DFT results

Cu10Ga13Sc2Si [No. 8] was studied in BLYP, where its electronic density of states near the Fermi level (within about 0.4 eV) equals 0.274 states/eV per atom.

Within HSE, Cu3S5Sc3Se [No. 157] is found to have an E_form of -1.48 eV atom⁻¹.

a (100)-oriented NNbZr surface [No. 129] (film thickness 9.9 Å) was studied in HSE (remark: doubtful: it includes the strain energy of another functional's geometry), where its specific surface energy equals 2.38 J m-2.

Ta3NbS10 [P1] was studied in GW (G0W0@PBE), where its theoretical band gap equals 0.96 eV.

Within GGA-PBEsol, In_Zn (site 5 of 5) in CdS2Se4Zn5 [No. 1] (1 of 10 replaced) is found to have a substitution energy E_sub of 1.28 eV.

Neutral V_Rh in Cu5Rh3 [No. 166] (calculated in a cell of 32 atoms) was studied in HSE, where its electronic density of states near the Fermi level (within about 0.4 eV) equals 0.559 states/eV per atom.

Within r²SCAN+D3(BJ)+SOC, the (010) surface of CsSnFBr2 [P21/m] (8.7 Å film) (remark: doubtful: the cells may differ in a second way, such as a distortion that only some of them made, so their differences needn't come from the stated change) is found to have an E_vac − E_CBM of 2.30 eV.

Within LDA, a (10-11)-oriented Al4Cu surface [No. 166] (film thickness 12.1 Å) is found to have an electronic density of states near the Fermi level (within about 0.2 eV) of 0.351 states/eV per atom.

Neutral Ag_Ga (site 1 of 3) in Ag2Ga7Sr3 [No. 12] (supercell size: 36 atoms, reference: pure elements) was studied in GGA-PBEsol, where its energy of formation equals 0.37 eV.

a (110)-oriented CaPt2Y surface [No. 123] (film thickness 7.3 Å) was studied in HISS+SOC (remark: doubtful), where its electronic density of states near the Fermi level (within about 0.2 eV) equals 0.450 states/eV per atom.

Within GGA-PBEsol, neutral P_i in Al2NP [No. 115] (calculated in a cell of 32 atoms) (remark: doubtful: the average over energy may be far from the value at the Fermi level itself, and can even change the other way) is found to have an electronic density of states near the Fermi level (within about 0.4 eV) of 0.115 states/eV per atom.

Neutral V_Ag in Ag2CrGaO4 [No. 12] (calculated in a cell of 32 atoms) was studied in r²SCAN, where its theoretical widest band gap in the vicinity of the Fermi level equals 1.449 eV and its theoretical E_gap (HOMO-LUMO) equals 0.000 eV.

Within HISS, a (110)-oriented AgGaMgPt surface [No. 216] (film thickness 6.7 Å) is found to have a work function Φ of 4.38 eV.

The (110) surface of MgTiAu4 [P4/mmm] (7.2 Å film) was studied in HSE, where its work function Φ equals 4.49 eV.

Within r²SCAN, AlMg3Zn8 [No. 8] is found to have a cell parameter a of 8.888 Å, a b-axis lattice constant of 5.132 Å and a c-axis lattice parameter of 8.842 Å.

Within HSE, WMoSSe3 [P21/m] is found to have a theoretical band gap of 1.42 eV.